- orthorhombic B$_{4}$P$_{3}$Sb [Amm2]: GFN1-xTB (tight binding) V/N 13.1 Å³ per atom
- trigonal HfTi$_{4}$S$_{10}$ [P-3m1]: r²SCAN+D3(BJ) lattice parameter a 3.454 Å, lattice constant c 28.57 Å, calculated density 3.884 g/cm^3, mean nearest-neighbour distance 2.442 Å, shortest Hf–neighbor distance in the first coordination shell 2.498 Å, maximum first-shell Hf–neighbour separation r$_{max}$ 2.498 Å
- monoclinic CuHg$_{2}$AlSe$_{4}$ [Cm]: M06-HF theoretical energy gap 5.69 eV
- Mn2IrCo2PdGa2 [P-4m2]: BEEF-vdW magnetization M 1.14 μ_B/atom
- orthorhombic Zn$_{2}$PN$_{3}$ [Cmce]: DFT-PBEsol (remark: doubtful) CBM effective mass 0.58 mₑ
- RuIrCo [P3m1]: DFT (LDA) D(E) averaged from about 0.2 eV below to about 0.2 eV above E$_{F}$ 1.052 states/eV per atom, degree of spin polarisation around E$_{F}$ 2.57 %, max. atomic spin moment m$_{s}$ 1.459 μ_B
- tetragonal Pd$_{4}$Ag$_{2}$ZnCd [P4/mmm]: r²SCAN+SOC theoretical energy gap 0.00 eV
- MnIrNiAl [Pmmm]: DFT-r2SCAN (remark: doubtful: it relaxed to a cell whose proportions differ from the given one's by over 8%) V/N 13.0 Å³ per atom
- tetragonal niobium dioxide [I4$_{1}$/amd], biaxially strained by +3% in the (001) plane, cell otherwise fixed: DFT-r2SCAN mean nearest-neighbour distance 2.068 Å, shortest Nb–neighbor distance in the first coordination shell 2.068 Å, maximum first-shell Nb–neighbour separation r$_{max}$ 2.130 Å
- monoclinic Ru$_{4}$Pt$_{2}$NiAl$_{7}$ [C2/m]: rVV10 theoretical energy gap 0.00 eV
- ReO3 [P6/mmm]: DFT-PBEsol D(E) averaged from about 0.2 eV below to about 0.2 eV above E$_{F}$ 0.195 states/eV per atom, average v$_{F}$ 7.513 10⁵ m/s
- rhombohedral SrPbCl$_{6}$ [R-3m]: rVV10 C$_{11}$ 11.66 GPa, C$_{12}$ 6.88 GPa, C$_{13}$ 16.67 GPa, C$_{33}$ 56.92 GPa, C$_{44}$ 9.78 GPa